DFT results

AgCoSc₂ (P4/mmm), at 6 GPa; MS-PBEl; volume per atom 17.0 Å³/atom
MgRh₂Y₂ (Immm); PBEsol+DMFT; highest long-lived on-site d-electron moment in the paramagnetic (PM) phase 0.037 μ_B; largest equal-time local magnetic moment of any d shell 1.125 μ_B; quasiparticle mass renormalisation 1.033